* reaction Sc(cyclo[CCHCHCHCH])(Me-amd)(Cp)* → Sc(Me-amd)(Cp)* + cyclo[CCHCHCHCH]* on Sc/Si-terminated ScSi(010) (axes c < a < b), Me-amd: N,N'-dimethylacetamidinate: optB88-vdW//rev-vdW-DF2 (remark: this method puts whole depositions too far uphill; an adsorbate's ring lies on the surface, and has nearly left its metal) ΔE_rxn (species adsorbed separately) 0.00 eV
* a-InGaO (In:Ga = 1:1), In atom (bonded to 5 O and 1 H; to 5 O without the defect; 1.94 Å from the defect) at an O vacancy holding two H (charge 0; as two H on metals; the missing O was bonded to 2 In and 2 Ga; nearest metals Ga at 2.2 Å, Ga at 2.2 Å, In at 2.3 Å, In at 2.8 Å and In at 3.4 Å): r2SCAN (remark: not checked against measurements; a learned potential made the glass; with the core hole its sign may differ) initial-state ΔBE(In 1s) vs. the In mean in the defect-free film -0.33 eV, defect-induced initial-state shift in the In 1s binding energy of the same atom -0.24 eV
* amorphous In-Zn oxide (In:Zn = 1:3), O atom (bonded to 1 In and 3 Zn; 3.86 Å from the defect) at an O vacancy holding one H (charge -1; as H on metal; the missing O was bonded to 1 In and 3 Zn; nearest metals Zn at 1.3 Å, In at 2.0 Å, Zn at 2.1 Å, Zn at 2.3 Å and Zn at 3.1 Å): r2SCAN (remark: not checked against measurements; a learned potential made the glass; it may ionize in a larger cell; metals trap two of the electrons, and in HSE06 such forms are almost never as stable as charge +1; without the cell's charged background, about 0.2 eV higher per unit of positive charge; with the core hole its sign may differ) initial-state ΔBE(O 1s) vs. the O mean in the defect-free film 0.09 eV, defect-induced initial-state shift in the O 1s binding energy of the same atom 0.03 eV
* gaseous SbH2(NH2), name: amidodihydridoantimony: binary-encounter-Bethe (BEB) theory on G0W0 levels//ωB97X-D3(BJ) (remark: this method missed its lab check) peak total electron-impact ionisation cross-section 8.54 Å²
* gas-phase reaction of Ta(N(CH3)2)5 with HCOOH to form Ta(N(CH3)2)4(HCOO) and HN(CH3)2: collision theory for hard spheres 5 Å across (remark: not checked against measurements; no saddle was found, and the real rate may be far lower) log10 rate constant (upper bound, cm3 molecule-1 s-1, 100 °C, high-P limit) -9.5, log10 rate constant (upper bound, cm3 molecule-1 s-1, 200 °C, high-P limit) -9.4, log10 rate constant (upper bound, cm3 molecule-1 s-1, 300 °C, high-P limit) -9.4, log10 rate constant (upper bound, cm3 molecule-1 s-1, 400 °C, high-P limit) -9.3
* (101) facet of SiO2 in the α-cristobalite phase capped with 4.9 NH2 per nm², surface N atom (bonded to H and Si, and to Al of the adsorbate; 0.1 Å below the adsorbate-free surface's top heavy atom) beside the adsorbed product of the step N-H* + AlMe2(OiPr) → N-AlMe(OiPr)* + CH4, adsorbate coverage of 0.61 per nm²: r²SCAN ΔSCF on r²SCAN+rVV10 geometries (remark: its lab check passed, but had no case like this; one of several forms of this termination; the surface is metastable, as it has a lower form; the product may have lower forms) N 1s BE (vs. E_vac of the adsorbate-free surface, one-point calibration to experiment) 401.57 eV
* indium gallium zinc oxide (ZnInGaO4) (R3m, #160), Pt-on-Zn substitution, ordered approximant, +2 charged defect, 2 unpaired e⁻, excl. free-carrier scattering, directional avg.: r²SCAN + T-matrix and Boltzmann transport (remark: this method missed its lab check on dopants that give free carriers; the defect's scattering is probably a little low; leaves out scattering by the defect's spin or reorientation; the real, disordered material conducts heat much less well) defect concentration giving ΔκL/κL,0 = −10% at 300 K 9.5e+18 per cm³, defect concentration giving ΔκL/κL,0 = −50% at 300 K 1.9e+20 per cm³
* amorphous indium gallium zinc oxide with an atomic ratio of In:Ga:Zn = 1:3:6, Zn atom (neighbours O at 1.90, 1.90 and 2.00 Å; H at 1.63 Å; nearest metal Zn at 2.82 Å; 1.63 Å from the defect) at interstitial H (charge -1; as H on metal; nearest metals Zn at 1.6 Å, Zn at 1.7 Å, Zn at 2.8 Å, Zn at 2.8 Å and Ga at 2.9 Å): r²SCAN ΔSCF (remark: not checked against measurements; a learned potential made the glass; usually not the lowest form at this charge; includes a lasting rearrangement of the glass; without the cell's charged background, about 0.2 eV higher per unit of positive charge) zinc 2p core-level binding energy minus its mean value in the film without defects -0.30 eV
* magnesia (MgO) (Fm-3m, #225), N-on-O substitution, total magnetization (μB): 1 for q = +4, 0 for q = +3: HISS (remark: it has rearranged away from the named sites; an unsure charge correction; such barriers missed their lab check, and real ones can be far lower) Eb,p (classical, CC diagram, q = +3 before capture) 0.14 eV, Marcus hole-capture barrier, q = +3 0.14 eV
* gaseous MgCp2(NH3), name: amminebis(cyclopentadienyl)magnesium: ωB97X-D3(BJ) shortest center-to-ligand Mg-C distance 2.358 angstrom, maximum Mg–C distance (central atom to ligand) 2.533 angstrom, distance between Mg and N 2.201 angstrom, θ(Cp-Mg-Cp) 147 degrees, smallest angle subtended at Mg by a Cp centroid and N 105 degrees, θ_max(Cp–Mg–N) 108 degrees
* SiHI2 on the Si-terminated RhSi(011) surface (MnP type, axes b < a < c) with a precoverage of 10.1 F per nm², simulation cell of 1.58 nm² in the surface plane: r²SCAN+rVV10//rev-vdW-DF2 (remark: the same calculation in rev-vdW-DF2 missed its lab check on clean surfaces; the surface itself rearranges; the layer rearranges into a lower form than its reference; the layer has a lower arrangement that the search missed; may include a further rebuilding of the surface) formation energy w.r.t. HI(g) + SiH4(g) + H2(g) -3.79 eV
* O vacancy near the amorphous La2O3/amorphous SiO2 interface, 0.3 Å into the a-SiO2 from interface 1: TASK (remark: one site in one model; shallow levels aren't counted) lowest-formation-energy charge state with the Fermi level at the valence band edge of amorphous La2O3 2 e, q at EF = E_CBM of amorphous La2O3 0.00 e
* oxidation of SiF3–Ge(GeH3)3 (SiGe model cluster) at the Si–Ge bond by CH3COOOH(aq), stepwise oxidative pathway, 1 M etchant, 3 added explicit waters: B3LYP-D4/C-PCM (remark: this method missed its lab check; ωB97M-V's barriers for Ge and SiGe are far above those from measured etch rates) increase in Gibbs energy at 25 °C across the pair of points setting the barrier in ωB97M-V 60.1 kJ mol⁻¹
* a-InGaO (In:Ga = 3:1), Ga atom (bonded to 4 O at 1.82 to 1.88 Å), quenched sample no. 6, free of defects: HSE06 on r²SCAN geometries (remark: such values missed their lab check; a learned potential made the glass) ⁷¹Ga NMR quadrupolar coupling parameter C_Q 12.2 MHz
* a-InGaO (In:Ga = 2:1), O atom (neighbours Ga at 1.90 Å (which has 4 O), Ga at 1.90 Å (4 O), In at 2.08 Å (6 O); 2.56 Å from the defect) at an O vacancy holding one H (charge -1; as H on metal; the missing O was bonded to 1 In and 2 Ga; nearest metals Ga at 1.8 Å, Ga at 2.0 Å, In at 2.4 Å, Ga at 2.8 Å and In at 3.1 Å): r²SCAN ΔSCF (remark: not checked against measurements; a learned potential made the glass; it may ionize in a larger cell; metals trap two of the electrons, and in HSE06 such forms are almost never as stable as charge +1; without the cell's charged background, about 0.2 eV higher per unit of positive charge) oxygen 1s core-level binding energy minus its mean value in the film without defects 0.07 eV
* an As vacancy near the interface of pseudomorphic In0.5Ga0.5As on InP(001), 3.7 Å into the In0.5Ga0.5As from interface 1, at a site bonded to 2 Ga + 2 In: HSE06 (remark: one site in one model; one charge is only metastable; the defect moves or rebonds away from this site; not converged with the cell's size; this method missed its lab check; includes rebonding) mass-weighted structural difference between the equilibrium geometries in charge states -1 and -3 12.7 amu^½ Å
* o-hafnium dioxide (Pca2_1, #29), N-on-O substitution, oxygen site having 3 hafnium neighbours, mean distance 2.10 Å, excess of spin-up over spin-down worth 0 μB at charge +1 and 1 μB at charge 0: HISS (remark: a lower electronic state was found; such values missed their lab check) E(q = +1, Req of q = 0) − E(q = +1, Req of q = +1) 2.39 eV, E(q = 0, Req of q = +1) − E(q = 0, Req of q = 0) 4.70 eV
* a single Co adatom on Cu(111) with Pt in a quarter of its top layer: PBEsol (remark: the same calculation in r2SCAN+rVV10 missed its lab check on metal adatoms; the added element's arrangement is assumed) atomic adsorption energy with respect to the isolated atom (negative means binding) -3.416 eV
* β-silicon nitride, defect pair of a C-on-Si substitution and a N vacancy defect, 3-fold Si-coordinated N site, mean distance 1.74 Å, total magnetic moment 0 μB for q = -1 and 1 μB for q = -2, metastable configuration for q = -2: DD-r²SCAN (remark: such barriers missed their lab check, and real ones can be far lower) electron capture barrier Eb (classical, CCD, initial charge state q = -1) 0.00 eV, Marcus-theory energy barrier to electron capture, initial charge -1 0.00 eV
* aqueous [Cd(C2H8N2)(OH)(H2O)2]⁺, distorted trigonal bipyramidal, singlet, ligand bound by 2 amine N; ligand, in any protonation state: ethylenediamine: B3LYP-D4/C-PCM with no outer waters highest ν_harm 3839 cm-1
* Al(C2H5)(EtCp) adsorbed on Al/Ru-terminated RuAl(110): r²SCAN+rVV10//rev-vdW-DF2 (remark: the same calculation in rev-vdW-DF2 missed its lab check; an adsorbate's ring lies on the surface, and has nearly left its metal; some starts fell apart, so it may be short-lived; the slab's lower magnetic state isn't used) formation energy w.r.t. Al(s) + CH4(g) + H2(g) 6.23 eV
* amorphous In-Ga oxide (In:Ga = 1:5), Ga atom (bonded to 4 O; 3.92 Å from the defect) at interstitial H (charge -1; as H on metal; nearest metals Ga at 1.7 Å, Ga at 1.8 Å, Ga at 2.7 Å, Ga at 3.2 Å and Ga at 3.2 Å): LAK on r²SCAN geometries (remark: such values missed their lab check; a learned potential made the glass; usually not the lowest form at this charge) ⁷¹Ga NMR quadrupolar coupling parameter C_Q -19.0 MHz
* amorphous indium gallium zinc oxide with an atomic ratio of In:Ga:Zn = 2:1:2, O atom (of a hydroxyl; neighbours Zn at 2.03 Å (which has 4 O), In at 2.15 Å (6 O), In at 2.29 Å (6 O); H at 1.011 Å; 1.01 Å from the defect) at interstitial H (charge +1; as a hydroxyl; nearest metals In at 2.6 Å, Zn at 2.7 Å, In at 2.7 Å, Ga at 2.7 Å and In at 3.0 Å), spectrum broadened by 1 eV, photon energies calibrated using the experimental ZnO peak: r²SCAN with a full core hole (remark: not checked against measurements; a learned potential made the glass) absolute height of the 1st of 2 peaks in the oxygen K-edge absorption spectrum 0.90 Mb, O K-edge absorption cross section at the 2nd of 2 peaks 1.71 Mb
* amorphous indium gallium zinc oxide with an atomic ratio of In:Ga:Zn = 3:1:1, O atom (neighbours Ga at 1.87 Å (which has 4 O), In at 2.18 Å (5 O), In at 2.26 Å (3 O), In at 2.34 Å (6 O); 2.45 Å from the defect) at an O vacancy (charge 0; the missing O was bonded to 2 In and 1 Ga; nearest metals In at 1.4 Å, Ga at 1.8 Å, In at 2.9 Å, In at 3.3 Å and Zn at 3.5 Å), spectrum broadened by 1 eV, photon energies calibrated using the experimental ZnO peak: r²SCAN with a full core hole (remark: such values missed their lab check; a learned potential made the glass; includes a lasting rearrangement of the glass) E_peak (O K-edge XAS, peak 5 of 5) 546.5 eV